compound, space group, case, theory, remark, result
rutile germanium dioxide, -, "S interstitial defect (S_i), in the most stable geometry along its diffusion pathway", GGA-PBEsol, a rival form or path lies close; not checked against measurements, "minimum principal component of the elastic dipole tensor for q = 0 (positive = expansive) 16.8 eV; P2 (q = 0), elastic dipole tensor eigenvalue with P1 ≤ P2 ≤ P3 (positive for expansion) 24.9 eV; highest principal component of the elastic dipole tensor, P_max (charge state 0, positive for expansion of the host) 48.7 eV"
4H-silicon carbide, -, "As–Mg complex (As_Si–Mg_Si), charge-state-specific ground-state geometry", DD-r2SCAN, not checked against measurements, "lowest eigenvalue of the elastic dipole tensor in charge state +1, with the Fermi level at the VBM (positive for lattice expansion) 12.9 eV; median eigenvalue of Pij for q = +1 and EF = Ev (positive = lattice expansion) 13.4 eV; most positive principal value of the elastic dipole tensor for charge state +1, Fermi level pinned at the VBM (positive for an expansive defect) 14.3 eV"
α-quartz silica, P3221, "Ge–S complex (Ge_Si–S_O), charge-state-specific ground-state geometry", HSE, not checked against measurements, "minimum principal component of the elastic dipole tensor for q = 0 (positive = expansive) 0.6 eV; P2 (q = 0), elastic dipole tensor eigenvalue with P1 ≤ P2 ≤ P3 (positive for expansion) 3.5 eV; highest principal component of the elastic dipole tensor, P_max (charge state 0, positive for expansion of the host) 9.8 eV"
ferroelectric orthorhombic hafnium oxide, -, "Ti–H complex (Ti_Hf–H_i), charge-state-specific ground-state geometry", HSE, the supercell may bias an open shell's anisotropy; not checked against measurements, "minimum principal component of the elastic dipole tensor for q = 0 (positive = expansive) -3.2 eV; P2 (q = 0), elastic dipole tensor eigenvalue with P1 ≤ P2 ≤ P3 (positive for expansion) -0.1 eV; highest principal component of the elastic dipole tensor, P_max (charge state 0, positive for expansion of the host) 2.3 eV"
monoclinic ZrO2, P21/c, "Ga on Zr's site next to Ta on Zr's site, in its lowest form at each charge", r²SCAN, the supercell may bias an open shell's anisotropy; not checked against measurements, "lowest eigenvalue of the elastic dipole tensor in charge state -1, with the Fermi level at the VBM (positive for lattice expansion) -18.1 eV; median eigenvalue of Pij for q = -1 and EF = Ev (positive = lattice expansion) -2.8 eV; most positive principal value of the elastic dipole tensor for charge state -1, Fermi level pinned at the VBM (positive for an expansive defect) -1.6 eV"
sphalerite (zinc sulfide), -, "Al interstitial defect (Al_i), in the most stable geometry along its diffusion pathway", GGA-PBEsol, a rival form or path lies close; not checked against measurements, "lowest eigenvalue of the elastic dipole tensor in charge state +1, with the Fermi level at the VBM (positive for lattice expansion) 7.2 eV; median eigenvalue of Pij for q = +1 and EF = Ev (positive = lattice expansion) 11.7 eV; most positive principal value of the elastic dipole tensor for charge state +1, Fermi level pinned at the VBM (positive for an expansive defect) 11.7 eV"
Ge (germanium), -, "Ag substitutional (Ag_Ge), charge-state-specific ground-state geometry", HSE, the spin is unsure, "lowest eigenvalue of the elastic dipole tensor in charge state -1, with the Fermi level at the VBM (positive for lattice expansion) -5.1 eV; median eigenvalue of Pij for q = -1 and EF = Ev (positive = lattice expansion) 6.4 eV; most positive principal value of the elastic dipole tensor for charge state -1, Fermi level pinned at the VBM (positive for an expansive defect) 6.4 eV"
theta-alumina, C2/m, "Si–Si complex (Si_Al–Si_Al), charge-state-specific ground-state geometry", r²SCAN, not checked against measurements, "minimum principal component of the elastic dipole tensor for q = 0 (positive = expansive) -12.8 eV; P2 (q = 0), elastic dipole tensor eigenvalue with P1 ≤ P2 ≤ P3 (positive for expansion) -0.3 eV; highest principal component of the elastic dipole tensor, P_max (charge state 0, positive for expansion of the host) 4.6 eV"
GaN (gallium nitride), -, "Cd–F complex (Cd_Ga–F_i), charge-state-specific ground-state geometry", DD-r2SCAN, the spin is unsure; not checked against measurements, "minimum principal component of the elastic dipole tensor for q = 0 (positive = expansive) 20.1 eV; P2 (q = 0), elastic dipole tensor eigenvalue with P1 ≤ P2 ≤ P3 (positive for expansion) 21.4 eV; highest principal component of the elastic dipole tensor, P_max (charge state 0, positive for expansion of the host) 32.6 eV"
Si (silicon), -, "Ga–Ni complex (Ga_Si–Ni_i), charge-state-specific ground-state geometry", HSE, -, "lowest eigenvalue of the elastic dipole tensor in charge state -1, with the Fermi level at the VBM (positive for lattice expansion) 3.8 eV; median eigenvalue of Pij for q = -1 and EF = Ev (positive = lattice expansion) 3.8 eV; most positive principal value of the elastic dipole tensor for charge state -1, Fermi level pinned at the VBM (positive for an expansive defect) 5.0 eV"
hexagonal lanthanum oxide, P-3m1, "F–vacancy complex (F_O–v_O), charge-state-specific ground-state geometry", r²SCAN, the spin is unsure; the supercell may bias an open shell's anisotropy; not checked against measurements, "lowest eigenvalue of the elastic dipole tensor in charge state -2, with the Fermi level at the VBM (positive for lattice expansion) 2.0 eV; median eigenvalue of Pij for q = -2 and EF = Ev (positive = lattice expansion) 10.8 eV; most positive principal value of the elastic dipole tensor for charge state -2, Fermi level pinned at the VBM (positive for an expansive defect) 12.6 eV"
bixbyite In2O3, Ia-3, "Mg on In's site next to Mo on In's site, in its lowest form at each charge", DD-r2SCAN, the supercell may bias an open shell's anisotropy; not checked against measurements, "lowest eigenvalue of the elastic dipole tensor in charge state +1, with the Fermi level at the VBM (positive for lattice expansion) -10.4 eV; median eigenvalue of Pij for q = +1 and EF = Ev (positive = lattice expansion) -9.0 eV; most positive principal value of the elastic dipole tensor for charge state +1, Fermi level pinned at the VBM (positive for an expansive defect) -7.0 eV"